Calculated properties

* Ba3In2O6 in No. 139, electrons as charge carriers: r2SCAN with spin–orbit coupling maximum PF/τ at 300 K 2.9 ×10¹⁰ W/(m K² s), maximum PF/τ at 600 K 8.2 ×10¹⁰ W/(m K² s), maximum PF/τ at 900 K 14 ×10¹⁰ W/(m K² s)
* AlAs3Sr3 in No. 64: r2SCAN+rVV10 largest phonon frequency in the Brillouin zone 358 cm^-1, highest zone-center longitudinal optical phonon frequency 358 cm^-1, average phonon wavenumber 147 cm^-1, Debye temp. (from avg. phonon frequency) 282 K, width of the largest phonon bandgap 82 cm^-1, vibrational zero-point energy 27.3 meV/atom
* sulvanite-type copper tantalum selenide in No. 215: r2SCAN with spin–orbit coupling 900 K intrinsic carrier concentration 6.7e+15 cm^-3
* chalcopyrite BeSnAs2 in I-42d: r2SCAN with spin–orbit coupling (remark: The undoped crystal's own electrons and holes change the coefficient by 10 μV/K or more up to 10¹⁸ per cm³ at 900 K, and the second set's often at heavier doping and lower temperature too. Those values hang on the gap, and on giving electrons and holes the same relaxation time. r2SCAN usually makes a gap too narrow. HSE06 gives these bands a gap of 1.22 eV) σ/τ at zero doping and T = 600 K 0.00092 ×10¹⁸ per Ω m s, σ/τ at zero doping and T = 900 K 0.034 ×10¹⁸ per Ω m s